Computed values

* InP, Ti substituting for In, 1 in every 16 substituted: r²SCAN a 5.892 angstrom, average distance from the dopant site to its 4 nearest neighbors 2.449 angstrom, per-atom volume change ΔV/V0 -0.753 %
* InNiO₃(112̄0) slab (space group R3c, #161), d_slab = 7.8 Å: HSE06 IP 7.3 eV
* NbRu₃(0001) slab (space group P6₃/mmc, #194), d_slab = 8.7 Å: rVV10 E_vac − EF 4.8 eV
* In₃Mg₂S₈Ti (space group R3̄m, #166), neutral S monovacancy (next to 3 In and 1 Mg), pure-element reservoirs, 28-atom supercell: vdW-DF2 (remark: doubtful: it includes the strain energy of another functional's geometry) energy of formation 2.0 eV
* WMoPt4, (110) film, about 8 Å thick, with V for the outermost Mo: PBEsol E_vac − EF 5.1 eV
* BiSb7 (space group R3m): r²SCAN V/N 32 Å3/atom
* Fe4ZnGaC2 (space group P-6m2), neutral Zn vacancy, 32-atom cell: PBEsol average displacement of first-nearest-neighbor atoms away from the defect site 0.009 angstrom, maximum atomic displacement in the host lattice 0.056 angstrom
* Mg₄N₈Nb₃Zr (space group R3̄m, #166), W substituting for Nb, 1 in every 6 substituted: r²SCAN a 6.161 angstrom, lattice constant c 15.47 angstrom, average distance from the dopant site to its 6 nearest neighbors 2.151 angstrom, per-atom volume change ΔV/V0 -0.722 %
* Al₃IrRu₂Sc₃(101̄0) slab (space group P6̄2m, #189), d_slab = 17.6 Å: r2SCAN+SOC DOS near EF (about ±0.2 eV) 0.542 states/eV per atom
* 4H-CSi, neutral Co at an interstitial site, pure-element reservoirs, 72-atom supercell: MACE-MPA-0 (machine-learned potential) energy of formation 4.2 eV
* HfN₇Zr₆ (space group I4/mmm, #139): PBEsol DOS near EF (about ±0.4 eV) 0.315 states/eV per atom, G_Hill 169.5 GPa, aggregate Young's modulus Y (VRH) 421.0 GPa, elastic tensor component C11 484.3 GPa, elastic tensor component C12 223.4 GPa, elastic tensor component C13 106.4 GPa
* ordered Si₀.₅Ge₀.₅(001) slab (space group C2/m, #12), H-terminated 20.1 Å slab: LDA (remark: doubtful: the cell's symmetry or starting geometry may have kept it from a lower structure) CBM depth below vacuum 3.9 eV
* S₁₀Sn₄Ti (space group P3̄m1, #164), neutral Ti interstitial, 45-site supercell: r2SCAN+D3(BJ) (remark: doubtful) computed largest gap near EF 0.479 eV, computed gap between the highest occupied and lowest unoccupied levels 0.000 eV
* Ni₃Ta₂(110) slab (space group P4/nmm, #129), d_slab = 8.9 Å: HSE06 E_vac − EF 4.8 eV
* ZnMn3O7 (space group R-3), Li substituting for Zn, 1 in 4: r²SCAN (remark: not the ground state) substitution energy E_sub 0.6 eV
* GdO₃Sc(010) slab (space group P2₁/m, #11), d_slab = 7.7 Å: HSE06 IP 5.6 eV
* MgO₂ (space group Pa3̄, #205), As substituting for Mg, 1 in every 16 substituted: rev-vdW-DF2 net μ_spin per cell 0.997 μB
* CuO₆Ta₂ (space group Imm2, #44), Ti substituting for Ta, 1 in every 8 substituted: r2SCAN+rVV10 computed gap between the highest occupied and lowest unoccupied levels 0.623 eV
* TiTaWRu (space group P4mm), (110) surface, 4.4 Å film: HSE06 E_vac − EF 4.6 eV
* scheelite-type CsTcO4 (space group I41/a), (001) surface, 13.9 Å film: AM05 IP 7.0 eV
* NaLiCa2In2F12 (space group P3): r²SCAN ΔEf -3.3 eV/atom
* MoS₈TaW₂ (space group Cm, #8), P substituting for S (site 1 of 8), 1 in every 32 substituted: r²SCAN (remark: doubtful: it includes the strain energy of another functional's geometry) substitution energy E_sub 1.8 eV
* Ge₄Pt₂Ta₃Zr (space group Cm, #8): r²SCAN volumetric mass density 12.96 g/cc, mean nearest-neighbor separation 2.551 angstrom, a 10.58 angstrom, lattice parameter b 3.696 angstrom, lattice constant c 9.730 angstrom, lattice parameter β (conventional cell) 117.7 °
* SnS2 (space group I-42d), Al substituting for Sn, 1 in 10: r²SCAN substitution energy E_sub -0.6 eV